Relaxed structures from a DFT study of Se on Sb's site in GaAlSb2 (P-4m2)

They can include metastable forms and reference structures, such as a clean host or a free molecule. Learned potentials proposed many of the starting structures, and made any amorphous part.

A periodic cell (Al12Ga12Sb23Se, charge +1), relaxed in r2SCAN+rVV10:
48
Lattice="-4.3383 -8.6766 -6.1288 4.3383 -8.6766 6.1288 -8.6766 4.3383 6.1288" pbc="T T T"
Al -6.406 -6.52 -3.121
Al -2.259 -6.537 -3.126
Sb -6.472 -8.674 -1.56
Sb -2.206 -8.693 -1.559
Sb -6.463 -4.364 -1.561
Sb -2.199 -4.367 -1.565
Sb -2.17 -13.052 -1.51
Ga -4.34 -8.693 0.012
Ga -8.647 -4.377 -0.031
Ga -4.335 -4.355 0.01
Se 0.003 -15.2 1.512
Sb -4.32 -10.862 1.523
Sb 0.025 -10.838 1.541
Sb -8.678 -6.531 1.503
Sb -4.345 -6.528 1.528
Sb -0.003 -6.519 1.508
Sb -8.73 -2.2 1.484
Sb -4.37 -2.188 1.522
Sb -0.019 -2.191 1.539
Al -6.507 -10.862 3.042
Al -2.156 -10.849 3.071
Al -10.833 -6.541 3.064
Al -6.525 -6.53 3.067
Al -2.168 -6.516 3.061
Al -6.559 -2.189 3.055
Al -2.201 -2.185 3.07
Sb -6.499 -13.004 4.61
Sb -6.493 -8.716 4.607
Sb -2.163 -8.681 4.6
Sb 2.158 -8.652 4.62
Sb -6.509 -4.356 4.588
Sb -2.173 -4.352 4.599
Sb -6.51 -0.014 4.579
Ga -4.327 -8.684 6.132
Ga -0.016 -8.688 6.147
Ga -8.656 -8.645 6.124
Ga -8.686 -4.337 6.086
Ga -4.343 -4.35 6.118
Ga -0.011 -4.341 6.128
Ga -8.684 -0.018 6.094
Ga -4.33 0.005 6.086
Ga -8.675 4.307 6.127
Sb -4.304 -6.513 7.644
Sb 0.056 -6.506 7.648
Sb -4.323 -2.166 7.613
Al -6.46 -6.503 9.207
Al -2.138 -6.511 9.201
Al -6.49 -2.172 9.163

A periodic cell (Al12Ga12Sb23Se, charge -1), relaxed in r2SCAN+rVV10:
48
Lattice="-4.3383 -8.6766 -6.1288 4.3383 -8.6766 6.1288 -8.6766 4.3383 6.1288" pbc="T T T"
Al -6.502 -6.619 -3.105
Al -2.194 -10.904 -2.989
Sb -2.227 -8.569 -1.66
Sb -6.482 -4.398 -1.606
Sb -2.242 -4.309 -1.58
Sb -6.547 -8.734 -1.512
Sb -1.913 -12.984 -1.37
Ga -4.236 -13.017 -0.124
Ga -0.068 -8.625 -0.089
Ga -8.675 -4.403 -0.072
Ga -4.329 -8.701 -0.027
Ga -4.36 -4.364 0.002
Ga -0.059 -4.345 -0.049
Ga -0.06 -0.114 0.018
Sb -0.024 -10.786 1.446
Sb -8.719 -2.209 1.422
Sb -4.348 -10.886 1.484
Sb -8.733 -6.523 1.501
Sb -4.367 -6.534 1.507
Sb 0.002 -6.494 1.483
Sb -4.389 -2.176 1.495
Se -0.152 -15.474 1.592
Sb -0.027 -2.229 1.556
Al -11.007 -2.028 2.834
Al -2.157 -10.87 3.013
Al -6.521 -10.843 3.025
Al -6.547 -6.516 3.03
Al -2.174 -6.51 3.02
Al -6.575 -2.171 3.021
Al 2.095 -10.746 3.058
Al 2.141 -6.357 3.109
Al -2.229 -2.214 3.06
Sb -6.543 -8.682 4.546
Sb -2.123 -8.692 4.539
Sb -6.559 -13.004 4.596
Sb 2.155 -8.589 4.606
Sb -2.178 -4.373 4.602
Sb -6.539 -4.336 4.555
Sb -6.546 0.002 4.559
Ga -4.315 -8.71 5.993
Ga -0.01 -8.669 6.126
Ga -4.374 -4.369 6.11
Ga -4.388 -0.032 6.132
Ga -7.371 -8.777 7.14
Sb -4.397 -6.553 7.612
Sb -0.006 -6.484 7.617
Sb -4.384 -2.207 7.644
Al -2.208 -6.497 9.156

A periodic cell (Al12Ga12Sb23Se, charge -3), relaxed in r2SCAN+rVV10 with forces of up to 0.16 eV/Å left:
48
Lattice="-4.3383 -8.6766 -6.1288 4.3383 -8.6766 6.1288 -8.6766 4.3383 6.1288" pbc="T T T"
Al -2.386 -6.554 -3.255
Al -6.51 -6.524 -3.086
Al -2.327 -11.083 -2.981
Sb -2.268 -4.345 -1.672
Sb -2.298 -8.714 -1.626
Sb -6.448 -4.329 -1.594
Sb -6.57 -8.688 -1.524
Sb -1.924 -13.103 -1.346
Ga -8.679 -4.317 -0.179
Ga -0.111 -8.649 -0.076
Ga -0.112 -4.348 -0.088
Ga -4.38 -8.705 0.014
Ga -4.318 -4.331 -0.005
Ga -11.552 -4.362 1.133
Sb -0.042 -10.814 1.425
Sb -8.783 -2.14 1.385
Sb -4.383 -10.901 1.49
Sb -8.837 -6.454 1.476
Sb -4.422 -6.504 1.504
Sb -0.035 -6.489 1.457
Sb -0.091 -2.232 1.493
Sb -4.396 -2.134 1.475
Se -0.202 -15.254 1.634
Al -6.549 -10.831 3.014
Al -2.167 -10.825 2.994
Al -6.626 -6.498 3.008
Al -2.209 -6.488 3
Al -6.61 -2.142 2.968
Al 2.036 -10.638 3.113
Al -2.23 -2.187 3.05
Al 2.078 -6.523 3.171
Sb -6.602 -12.988 4.541
Sb -6.578 -8.659 4.534
Sb -2.088 -8.657 4.532
Sb -6.584 -4.305 4.529
Sb -6.585 0.023 4.526
Sb -2.209 -4.351 4.595
Sb 2.45 -8.628 4.768
Ga 0.133 -8.659 6.011
Ga -4.314 -8.636 5.959
Ga 0.08 -4.372 6.012
Ga -4.404 -4.328 6.108
Ga -4.429 0.013 6.117
Ga -7.233 -8.737 7.249
Sb -4.453 -6.515 7.615
Sb -0.017 -6.522 7.605
Sb -4.439 -2.16 7.643
Al -2.216 -6.466 9.118

A periodic cell (Al12Ga12Sb23Se, charge -2, atomic moments summing to 0.4 μB), relaxed in r2SCAN+rVV10:
48
Lattice="-4.3383 -8.6766 -6.1288 4.3383 -8.6766 6.1288 -8.6766 4.3383 6.1288" pbc="T T T"
Al -2.362 -6.385 -3.249
Al -6.477 -6.579 -3.12
Al -2.213 -10.929 -2.99
Sb -2.219 -8.6 -1.649
Sb -6.491 -4.395 -1.591
Sb -2.259 -4.321 -1.57
Sb -6.544 -8.713 -1.532
Sb -1.92 -13.011 -1.378
Ga -4.239 -13.021 -0.121
Ga -8.677 -4.387 -0.053
Ga -4.33 -8.706 -0.026
Ga -4.37 -4.37 0.023
Ga -0.08 -4.346 -0.042
Ga -0.02 -0.111 0.019
Sb -0.078 -10.829 1.434
Sb -8.765 -2.185 1.444
Sb -4.367 -10.891 1.491
Sb -8.749 -6.53 1.505
Sb -4.386 -6.544 1.526
Sb -0.008 -6.514 1.466
Sb -4.402 -2.174 1.505
Se -0.133 -15.442 1.576
Sb -0.033 -2.238 1.551
Al -2.177 -10.87 3.025
Al -6.534 -10.844 3.033
Al 2.062 -10.777 3.031
Al -6.567 -6.552 3.046
Al -2.174 -6.516 3.014
Al -6.6 -2.173 3.018
Al 2.133 -6.384 3.095
Al -2.226 -2.207 3.053
Sb -2.114 -8.692 4.54
Sb -6.535 -4.349 4.542
Sb -6.546 -13.028 4.568
Sb -6.585 -8.699 4.592
Sb 2.19 -8.631 4.574
Sb -2.171 -4.372 4.587
Sb -6.562 -0.001 4.554
Ga -4.321 -8.704 5.988
Ga -8.725 -4.315 6.049
Ga 0.03 -8.678 6.105
Ga -4.359 -4.373 6.109
Ga -4.393 -0.023 6.111
Ga -7.285 -8.732 7.26
Sb -4.421 -6.561 7.608
Sb 0.001 -6.499 7.611
Sb -4.389 -2.199 7.63
Al -2.207 -6.507 9.133

A periodic cell (Al12Ga12Sb23Se, atomic moments summing to 0.5 μB), relaxed in r2SCAN+rVV10:
48
Lattice="-4.3383 -8.6766 -6.1288 4.3383 -8.6766 6.1288 -8.6766 4.3383 6.1288" pbc="T T T"
Ga -4.315 -8.722 -6.052
Al -6.39 -6.511 -3.107
Al -2.262 -6.518 -3.121
Sb -6.455 -8.68 -1.562
Sb -2.187 -8.685 -1.563
Sb -6.454 -4.355 -1.555
Sb -2.179 -4.358 -1.56
Sb -2.129 -13.041 -1.503
Ga -4.319 -13.024 -0.006
Ga -4.321 -8.702 0.015
Ga -8.65 -4.369 -0.045
Ga -4.318 -4.35 0.012
Ga 0.022 -12.988 0.076
Se 0.005 -15.184 1.531
Sb -4.327 -10.869 1.532
Sb 0.029 -10.804 1.528
Sb -8.678 -6.53 1.486
Sb -4.348 -6.528 1.525
Sb -0.004 -6.525 1.505
Sb -8.736 -2.193 1.481
Sb -4.351 -2.18 1.52
Sb 0.005 -2.24 1.517
Al -6.552 -2.186 3.04
Al -6.514 -10.865 3.059
Al -2.145 -10.842 3.064
Al -10.831 -6.543 3.06
Al -6.531 -6.536 3.062
Al -2.169 -6.517 3.059
Al -2.168 -2.194 3.058
Sb -6.514 -13.025 4.609
Sb -6.516 -8.704 4.611
Sb -2.15 -8.68 4.605
Sb 2.211 -8.665 4.62
Sb -6.505 -4.354 4.578
Sb -2.158 -4.354 4.604
Sb -6.503 -0.014 4.57
Ga -4.33 -8.685 6.113
Ga 0.025 -8.688 6.127
Ga -4.336 -4.352 6.114
Ga -8.675 -4.323 6.095
Ga -8.671 -0.045 6.1
Ga -4.316 -0.004 6.076
Sb -4.307 -6.519 7.633
Sb 0.07 -6.513 7.647
Sb -4.329 -2.171 7.614
Al -6.466 -6.494 9.2
Al -2.132 -6.506 9.186
Al -6.496 -2.174 9.177

A periodic cell (Al24Ga24Sb47Se, atomic moments summing to 0.5 μB), relaxed in r2SCAN+rVV10:
96
Lattice="8.6766 0 -12.2576 4.3383 13.0149 -6.1288 8.6766 4.3383 12.2576" pbc="T T T"
Sb 10.85 8.668 -13.776
Sb 10.878 13.028 -13.799
Sb 15.16 13.028 -13.795
Ga 8.681 4.338 -12.255
Ga 13.021 8.675 -12.259
Ga 13.017 13.01 -12.243
Se 8.683 2.147 -10.713
Sb 8.684 6.506 -10.7
Sb 13.036 6.511 -10.732
Sb 8.684 10.846 -10.735
Sb 13.016 10.845 -10.727
Sb 17.364 15.199 -10.723
Al 6.612 2.158 -9.236
Al 10.754 2.154 -9.239
Al 6.505 6.518 -9.19
Al 10.867 6.513 -9.191
Al 10.845 10.839 -9.192
Al 15.192 10.845 -9.194
Al 6.508 10.851 -9.192
Al 15.195 15.18 -9.187
Sb 6.545 4.329 -7.681
Sb 10.814 4.324 -7.682
Sb 15.194 8.679 -7.654
Sb 10.85 13.013 -7.652
Sb 6.516 8.688 -7.649
Sb 10.853 8.679 -7.645
Sb 6.517 13.045 -7.641
Sb 15.188 13.014 -7.645
Ga 13.008 4.316 -6.159
Ga 8.681 4.338 -6.119
Ga 8.684 8.675 -6.13
Ga 13.027 8.671 -6.129
Ga 4.344 12.972 -6.133
Ga 8.689 13.009 -6.131
Ga 13.019 13 -6.124
Ga 17.357 13.009 -6.13
Sb 4.351 2.176 -4.614
Sb 8.684 2.172 -4.598
Sb 4.348 6.502 -4.608
Sb 8.681 6.513 -4.601
Sb 13.008 6.495 -4.621
Sb 4.337 10.848 -4.565
Sb 8.685 10.848 -4.601
Sb 13.034 10.838 -4.59
Sb 17.364 10.842 -4.606
Sb 12.987 15.181 -4.603
Sb 17.344 15.183 -4.601
Al 6.511 2.164 -3.064
Al 2.173 6.494 -3.066
Al 6.51 6.503 -3.066
Al 10.855 6.502 -3.065
Al 15.184 6.504 -3.091
Al 6.523 10.838 -3.055
Al 10.859 10.839 -3.064
Al 15.206 10.836 -3.054
Al 15.163 15.18 -3.071
Al 19.506 15.174 -3.054
Sb 2.184 4.318 -1.514
Sb 6.515 4.338 -1.523
Sb 10.847 4.34 -1.517
Sb 15.18 4.37 -1.502
Sb 6.51 8.673 -1.521
Sb 10.849 8.674 -1.521
Sb 15.177 8.651 -1.513
Sb 10.845 13.017 -1.527
Sb 15.18 13.016 -1.525
Ga 4.353 4.342 -0.005
Ga 8.68 4.333 0.004
Ga 13.007 4.333 0.007
Ga 8.682 8.672 0
Ga 13.01 8.683 0.002
Ga 8.676 13.033 -0.015
Ga 13.014 13.02 -0.006
Ga 17.349 12.999 -0.011
Sb 4.28 2.172 1.516
Sb 8.718 6.512 1.528
Sb 13.084 6.514 1.521
Sb 8.671 10.861 1.511
Sb 13.017 10.858 1.523
Sb 13.022 15.194 1.522
Al 10.84 10.858 3.048
Al 6.47 2.164 3.061
Al 6.539 6.508 3.058
Al 10.894 6.506 3.065
Al 10.864 15.195 3.073
Sb 6.511 4.339 4.595
Sb 10.852 4.339 4.599
Sb 10.854 8.688 4.588
Sb 10.844 13.025 4.605
Ga 8.681 4.337 6.117
Ga 13.026 4.341 6.11
Ga 8.69 8.676 6.115
Ga 13.028 8.663 6.097
Ga 13.016 13.014 6.118
Sb 8.684 6.513 7.643
Al 10.855 6.51 9.17

A periodic cell (Al24Ga24Sb47Se, charge +1), relaxed in r2SCAN+rVV10:
96
Lattice="8.6766 0 -12.2576 4.3383 13.0149 -6.1288 8.6766 4.3383 12.2576" pbc="T T T"
Sb 10.851 8.671 -13.775
Sb 10.881 13.026 -13.802
Sb 15.156 13.033 -13.804
Ga 13.022 8.676 -12.254
Ga 13.019 13.01 -12.24
Se 8.677 2.172 -10.735
Sb 8.679 6.505 -10.705
Sb 13.034 6.509 -10.732
Sb 13.016 10.84 -10.729
Sb 8.681 10.854 -10.742
Sb 17.358 15.196 -10.726
Al 6.607 2.169 -9.241
Al 10.75 2.168 -9.247
Al 10.869 6.513 -9.188
Al 10.846 10.844 -9.194
Al 15.188 10.85 -9.195
Al 15.19 15.184 -9.184
Sb 6.545 4.329 -7.678
Sb 10.813 4.324 -7.682
Sb 15.191 8.679 -7.659
Sb 10.855 13.011 -7.65
Sb 6.516 8.687 -7.648
Sb 10.852 8.679 -7.65
Sb 6.52 13.04 -7.638
Sb 15.183 13.013 -7.649
Ga 13.005 4.318 -6.157
Ga 8.68 4.338 -6.112
Ga 8.686 8.671 -6.125
Ga 13.026 8.674 -6.133
Ga 8.694 13.007 -6.123
Ga 13.021 13.007 -6.117
Ga 17.35 13.013 -6.127
Sb 4.349 2.173 -4.612
Sb 8.683 2.168 -4.598
Sb 4.347 6.502 -4.614
Sb 8.678 6.507 -4.599
Sb 13.002 6.492 -4.63
Sb 4.337 10.85 -4.574
Sb 8.682 10.84 -4.603
Sb 13.025 10.832 -4.598
Sb 17.357 10.841 -4.608
Sb 12.98 15.18 -4.604
Sb 17.337 15.178 -4.602
Al 6.514 2.167 -3.059
Al 6.508 6.508 -3.063
Al 10.851 6.506 -3.064
Al 15.179 6.501 -3.095
Al 6.523 10.843 -3.054
Al 10.853 10.842 -3.062
Al 15.199 10.84 -3.055
Al 15.159 15.183 -3.069
Al 19.502 15.179 -3.057
Sb 2.187 4.317 -1.515
Sb 6.516 4.338 -1.524
Sb 10.844 4.341 -1.521
Sb 15.174 4.367 -1.506
Sb 15.17 8.647 -1.515
Sb 6.511 8.674 -1.519
Sb 10.846 8.674 -1.524
Sb 10.842 13.016 -1.529
Sb 15.178 13.014 -1.525
Ga 4.358 4.343 0.006
Ga 8.68 4.337 0.008
Ga 13.001 4.333 0.013
Ga 8.682 8.676 0.003
Ga 13.002 8.681 0.01
Ga 17.354 8.717 -0.022
Ga 8.671 13.044 -0.019
Ga 13.01 13.018 -0.002
Ga 17.348 13.01 -0.009
Sb 4.281 2.167 1.514
Sb 8.711 6.508 1.525
Sb 13.075 6.508 1.521
Sb 8.664 10.864 1.5
Sb 13.009 10.853 1.521
Sb 13.016 15.188 1.519
Al 10.832 10.861 3.05
Al 6.465 2.169 3.065
Al 6.535 6.511 3.061
Al 10.888 6.511 3.067
Al 15.17 10.856 3.07
Al 10.86 15.195 3.074
Al 15.177 15.194 3.064
Sb 6.506 4.34 4.595
Sb 10.849 4.339 4.597
Sb 10.849 8.687 4.59
Sb 10.84 13.022 4.606
Ga 8.678 4.336 6.118
Ga 13.024 4.353 6.105
Ga 8.683 8.68 6.117
Ga 13.025 8.669 6.1
Ga 13.013 13.023 6.118
Ga 13.015 17.326 6.123
Sb 8.677 6.508 7.636
Al 10.844 6.507 9.17
Al 10.843 10.842 9.192

A periodic cell (Al24Ga24Sb47Se, charge -1), relaxed in r2SCAN+rVV10 with forces of up to 0.11 eV/Å left:
96
Lattice="8.6766 0 -12.2576 4.3383 13.0149 -6.1288 8.6766 4.3383 12.2576" pbc="T T T"
Al 10.828 10.831 -15.297
Sb 15.171 13.174 -13.896
Sb 10.839 8.665 -13.765
Sb 10.839 12.992 -13.747
Ga 13.062 13.018 -12.294
Ga 13.012 8.659 -12.238
Ga 9.964 4.241 -11.234
Se 8.521 1.885 -10.653
Sb 12.988 6.468 -10.738
Sb 8.667 6.552 -10.722
Sb 8.666 10.864 -10.706
Sb 13.031 10.858 -10.747
Sb 17.361 15.199 -10.724
Al 10.702 2.387 -9.419
Al 6.528 2.083 -9.222
Al 6.514 6.508 -9.195
Al 6.49 10.873 -9.159
Al 10.862 10.886 -9.198
Al 15.193 10.858 -9.193
Al 10.815 6.59 -9.145
Sb 6.556 4.298 -7.697
Sb 10.841 4.38 -7.631
Sb 6.513 8.679 -7.647
Sb 10.897 8.749 -7.62
Sb 15.198 8.688 -7.649
Sb 6.485 13.048 -7.594
Sb 10.853 13.042 -7.643
Sb 15.186 13.024 -7.642
Ga 4.368 4.324 -6.16
Ga 4.327 0.009 -6.102
Ga 8.686 4.342 -6.109
Ga 13.01 4.365 -6.1
Ga 4.347 8.657 -6.127
Ga 8.698 8.697 -6.14
Ga 13.049 8.72 -6.091
Ga 8.689 13.012 -6.11
Ga 13.022 13.024 -6.103
Ga 17.353 13.011 -6.109
Ga 21.624 17.253 -6.107
Sb 4.335 2.179 -4.592
Sb 8.689 2.157 -4.61
Sb 4.349 6.489 -4.612
Sb 8.687 6.53 -4.615
Sb 13.049 6.541 -4.582
Sb 4.335 10.791 -4.56
Sb 8.676 10.847 -4.589
Sb 13.055 10.871 -4.555
Sb 17.331 10.851 -4.577
Sb 13.009 15.212 -4.598
Sb 17.349 15.193 -4.598
Al 6.525 2.188 -3.068
Al 10.852 2.18 -3.055
Al 2.168 6.498 -3.063
Al 10.86 6.54 -3.07
Al 6.524 6.554 -3.077
Al 10.856 10.854 -3.057
Al 15.177 15.198 -3.051
Al 2.158 2.184 -3.05
Al 15.183 6.68 -2.977
Al 15.194 10.737 -2.957
Al 6.516 10.902 -3.03
Sb 6.6 4.376 -1.556
Sb 2.166 4.341 -1.523
Sb 10.874 4.362 -1.529
Sb 15.169 4.404 -1.541
Sb 6.508 8.709 -1.51
Sb 10.875 8.692 -1.508
Sb 10.851 13.027 -1.514
Sb 15.178 13.012 -1.538
Sb 15.489 8.694 -1.293
Ga 4.411 4.324 -0.102
Ga 13.142 8.701 -0.103
Ga 8.636 13.066 -0.051
Ga 8.723 4.366 0.007
Ga 13.027 4.355 0.014
Ga 8.695 8.697 -0.002
Ga 13.028 13.021 0.015
Ga 17.329 13.038 0.006
Sb 4.338 2.184 1.495
Sb 8.688 6.531 1.535
Sb 13.04 6.55 1.495
Sb 13.022 10.833 1.511
Sb 8.667 10.892 1.494
Sb 13.016 15.204 1.527
Al 10.847 10.879 3.041
Al 6.492 2.178 3.071
Al 6.492 6.516 3.059
Al 10.877 6.53 3.063
Al 10.855 15.213 3.082
Sb 6.498 4.352 4.614
Sb 10.843 4.362 4.614
Sb 10.854 8.706 4.595
Sb 10.847 13.033 4.615
Ga 8.666 4.372 6.141
Ga 8.694 8.689 6.143
Sb 8.653 6.528 7.68

A periodic cell (Al12Ga12Sb23Se, charge +1), relaxed in HSE06:
48
Lattice="-4.3383 -8.6766 -6.1288 4.3383 -8.6766 6.1288 -8.6766 4.3383 6.1288" pbc="T T T"
Al -6.403 -6.519 -3.12
Al -2.259 -6.538 -3.129
Sb -6.475 -8.676 -1.567
Sb -2.204 -8.692 -1.565
Sb -6.461 -4.363 -1.567
Sb -2.202 -4.369 -1.572
Sb -2.173 -13.054 -1.517
Ga -4.342 -8.691 0.009
Ga -8.648 -4.375 -0.033
Ga -4.335 -4.357 0.014
Ga 0.001 -0.034 0.002
Se 0.002 -15.197 1.516
Sb -4.321 -10.859 1.526
Sb 0.027 -10.84 1.549
Sb -8.678 -6.528 1.506
Sb -4.342 -6.53 1.537
Sb -0.003 -6.517 1.512
Sb -8.728 -2.202 1.493
Sb -4.371 -2.185 1.526
Sb -0.016 -2.194 1.547
Al -6.504 -10.862 3.043
Al -2.156 -10.85 3.068
Al -10.831 -6.541 3.065
Al -6.525 -6.531 3.064
Al -2.166 -6.515 3.062
Al -6.557 -2.189 3.056
Al -2.201 -2.186 3.067
Sb -6.502 -13.006 4.603
Sb -6.492 -8.715 4.602
Sb -2.166 -8.683 4.593
Sb 2.16 -8.65 4.614
Sb -6.512 -4.358 4.581
Sb -2.171 -4.351 4.593
Sb -6.509 -0.013 4.573
Ga -4.328 -8.685 6.136
Ga -0.018 -8.686 6.145
Ga -8.658 -8.642 6.122
Ga -8.687 -4.339 6.09
Ga -4.345 -4.347 6.116
Ga -0.011 -4.343 6.132
Ga -8.686 -0.016 6.092
Ga -4.331 0.003 6.09
Sb -4.304 -6.51 7.648
Sb -4.32 -2.169 7.622
Sb 0.059 -6.508 7.656
Al -6.457 -6.503 9.208
Al -2.138 -6.511 9.198
Al -6.49 -2.173 9.161

A periodic cell (Al12Ga12Sb23Se, net moment 1 μB), relaxed in HSE06:
48
Lattice="-4.3383 -8.6766 -6.1288 4.3383 -8.6766 6.1288 -8.6766 4.3383 6.1288" pbc="T T T"
Ga -4.316 -8.724 -6.048
Al -6.388 -6.511 -3.106
Al -2.263 -6.519 -3.124
Sb -6.459 -8.682 -1.568
Sb -2.185 -8.684 -1.569
Sb -6.453 -4.354 -1.561
Sb -2.182 -4.36 -1.567
Sb -2.132 -13.042 -1.51
Ga -4.32 -13.027 -0.002
Ga -4.322 -8.7 0.013
Ga -8.652 -4.367 -0.047
Ga -4.318 -4.352 0.016
Ga 0.02 -12.985 0.074
Se 0.004 -15.181 1.535
Sb -4.328 -10.867 1.536
Sb 0.032 -10.806 1.536
Sb -8.679 -6.527 1.489
Sb -4.345 -6.531 1.533
Sb -0.005 -6.523 1.508
Sb -8.733 -2.196 1.49
Sb -4.352 -2.177 1.523
Sb 0.008 -2.242 1.525
Al -6.55 -2.185 3.042
Al -6.512 -10.865 3.061
Al -2.145 -10.843 3.061
Al -10.828 -6.543 3.061
Al -6.531 -6.537 3.059
Al -2.167 -6.517 3.061
Al -2.168 -2.195 3.055
Sb -6.517 -13.027 4.602
Sb -6.514 -8.703 4.605
Sb -2.153 -8.682 4.598
Sb 2.213 -8.664 4.614
Sb -6.509 -4.356 4.571
Sb -2.157 -4.353 4.599
Sb -6.502 -0.012 4.564
Ga -4.331 -8.687 6.117
Ga 0.024 -8.686 6.124
Ga -8.676 -4.325 6.1
Ga -4.338 -4.349 6.112
Ga -8.673 -0.043 6.098
Ga -4.317 -0.006 6.08
Sb -4.308 -6.516 7.637
Sb -4.326 -2.174 7.622
Sb 0.073 -6.516 7.655
Al -6.464 -6.493 9.201
Al -2.132 -6.507 9.184
Al -6.496 -2.175 9.174

A periodic cell (Al12Ga12Sb23Se, charge -1), relaxed in HSE06:
48
Lattice="-4.3383 -8.6766 -6.1288 4.3383 -8.6766 6.1288 -8.6766 4.3383 6.1288" pbc="T T T"
Al -6.511 -6.623 -3.107
Al -2.204 -10.923 -2.984
Sb -2.237 -8.585 -1.68
Sb -6.486 -4.4 -1.612
Sb -2.234 -4.307 -1.579
Sb -6.542 -8.733 -1.514
Sb -1.888 -12.98 -1.357
Ga -4.229 -13.012 -0.143
Ga -0.085 -8.634 -0.101
Ga -8.672 -4.405 -0.065
Ga -4.324 -8.707 -0.03
Ga -4.36 -4.359 -0.003
Ga -0.059 -4.354 -0.037
Ga -0.067 -0.108 0.011
Sb -0.022 -10.783 1.447
Sb -8.719 -2.199 1.422
Sb -4.34 -10.895 1.487
Sb -8.738 -6.531 1.515
Sb -4.369 -6.531 1.503
Sb 0.004 -6.516 1.485
Sb -4.384 -2.176 1.505
Sb -0.024 -2.221 1.549
Se -0.154 -15.486 1.608
Al -11.003 -2.019 2.835
Al -2.151 -10.869 3.012
Al -6.519 -10.84 3.024
Al -6.546 -6.512 3.031
Al -2.173 -6.511 3.015
Al -6.574 -2.177 3.024
Al 2.09 -10.744 3.065
Al 2.132 -6.334 3.115
Al -2.219 -2.214 3.062
Sb -6.54 -8.676 4.539
Sb -2.113 -8.689 4.537
Sb -6.554 -13.003 4.593
Sb 2.152 -8.574 4.591
Sb -2.185 -4.378 4.599
Sb -6.541 -4.339 4.563
Sb -6.553 -0.005 4.562
Ga -4.311 -8.702 5.989
Ga -0.003 -8.667 6.128
Ga -4.374 -4.368 6.117
Ga -4.389 -0.032 6.129
Ga -7.382 -8.774 7.125
Sb -4.4 -6.557 7.625
Sb -0.011 -6.471 7.611
Sb -4.394 -2.199 7.655
Al -2.206 -6.502 9.161

A periodic cell (Al12Ga12Sb23Se, charge -3), relaxed in HSE06 with forces of up to 0.10 eV/Å left:
48
Lattice="-4.3383 -8.6766 -6.1288 4.3383 -8.6766 6.1288 -8.6766 4.3383 6.1288" pbc="T T T"
Al -2.381 -6.55 -3.258
Al -6.53 -6.523 -3.08
Al -2.334 -11.1 -2.984
Sb -2.257 -4.327 -1.683
Sb -2.297 -8.733 -1.646
Sb -6.451 -4.329 -1.59
Sb -6.565 -8.688 -1.523
Sb -1.899 -13.105 -1.341
Ga -8.684 -4.319 -0.174
Ga -0.124 -8.646 -0.08
Ga -0.113 -4.354 -0.086
Ga -4.367 -8.709 0.011
Ga -4.308 -4.324 -0.013
Ga -11.577 -4.36 1.119
Sb -0.048 -10.805 1.425
Sb -8.773 -2.14 1.395
Sb -4.376 -10.91 1.488
Sb -8.838 -6.459 1.487
Sb -4.419 -6.499 1.501
Sb -0.021 -6.494 1.463
Sb -0.093 -2.24 1.493
Sb -4.389 -2.122 1.473
Se -0.214 -15.25 1.665
Al -6.548 -10.828 3.009
Al -2.165 -10.826 2.996
Al -6.622 -6.496 3.007
Al -2.201 -6.49 2.997
Al -6.599 -2.151 2.976
Al -2.224 -2.185 3.05
Al 2.022 -10.622 3.115
Al 2.069 -6.52 3.191
Sb -6.595 -12.986 4.527
Sb -6.584 -8.655 4.523
Sb -2.094 -8.656 4.536
Sb -6.586 -4.313 4.541
Sb -6.585 0.019 4.527
Sb -2.215 -4.354 4.593
Sb 2.479 -8.622 4.769
Ga 0.149 -8.655 5.989
Ga -4.325 -8.637 5.959
Ga 0.092 -4.372 5.993
Ga -4.405 -4.329 6.117
Ga -4.429 0.01 6.12
Ga -7.257 -8.731 7.232
Sb -4.462 -6.519 7.629
Sb -0.025 -6.521 7.593
Sb -4.455 -2.158 7.661
Al -2.217 -6.469 9.118

A periodic cell (Al12Ga12Sb23Se, charge -2, net moment 1 μB), relaxed in HSE06:
48
Lattice="-4.3383 -8.6766 -6.1288 4.3383 -8.6766 6.1288 -8.6766 4.3383 6.1288" pbc="T T T"
Al -2.355 -6.38 -3.249
Al -6.484 -6.582 -3.12
Al -2.221 -10.943 -2.99
Sb -2.232 -8.614 -1.661
Sb -6.497 -4.395 -1.6
Sb -2.25 -4.319 -1.579
Sb -6.539 -8.714 -1.531
Sb -1.899 -13.004 -1.37
Ga -0.066 -8.659 -0.088
Ga -4.328 -8.715 -0.019
Ga -8.674 -4.381 -0.048
Ga -4.367 -4.364 0.012
Ga -0.084 -4.355 -0.034
Ga -0.026 -0.105 0.01
Sb -0.076 -10.824 1.438
Sb -8.758 -2.172 1.448
Sb -4.361 -10.908 1.496
Sb -8.751 -6.535 1.512
Sb -4.386 -6.539 1.521
Sb -0.001 -6.529 1.471
Sb -4.399 -2.172 1.509
Sb -0.034 -2.231 1.544
Se -0.134 -15.456 1.594
Al -2.172 -10.867 3.025
Al -6.535 -10.843 3.031
Al 2.061 -10.775 3.034
Al -6.564 -6.547 3.045
Al -2.172 -6.518 3.01
Al -6.596 -2.178 3.023
Al 2.127 -6.367 3.105
Al -2.22 -2.206 3.054
Sb -2.111 -8.689 4.54
Sb -6.54 -13.027 4.566
Sb -6.583 -8.695 4.581
Sb 2.188 -8.622 4.562
Sb -6.539 -4.351 4.551
Sb -2.18 -4.375 4.585
Sb -6.569 -0.005 4.557
Ga -4.324 -8.695 5.986
Ga 0.106 -4.346 5.99
Ga 0.035 -8.672 6.104
Ga -4.363 -4.375 6.115
Ga -4.394 -0.027 6.111
Ga -7.301 -8.731 7.246
Sb -4.417 -6.563 7.622
Sb -0.002 -6.488 7.608
Sb -4.399 -2.199 7.641
Al -2.202 -6.509 9.139
